Computed values

HSE06 (relaxed in HSE06) + transition-state theory with r2SCAN prefactors run on O vacancy in amorphous In–Ga–Zn–O with a cation ratio In:Ga:Zn of 3:2:1, S1 (174-atom structural model) (remark: a learned potential made the glass; not checked against measurements) finished: log10 of the defect's diffusivity in cm²/s (at 100 °C, Fermi level at the conduction band minimum, with trapping at charge 0) = -20.5, log10 of the defect's diffusivity in cm²/s (at 200 °C, Fermi level at the conduction band minimum, with trapping at charge 0) = -16.2, log10 of the defect's diffusivity in cm²/s (at 300 °C, Fermi level at the conduction band minimum, with trapping at charge 0) = -13.4, log10 of the defect's diffusivity in cm²/s (at 400 °C, Fermi level at the conduction band minimum, with trapping at charge 0) = -11.5